DFT results

K₃TaMn₂As₄ [Cm, no. 8]; r2SCAN+rVV10; enthalpy of formation: -0.56 eV/atom
CuFeF₄ [I4/mcm, no. 140]; r2SCAN; enthalpy of formation: -2.09 eV/atom
Cs2(AsF6)F [R-3]; r2SCAN; enthalpy of formation: -2.63 eV/atom
Co₂NiB [Pnma, no. 62]; r2SCAN; enthalpy of formation: -0.14 eV/atom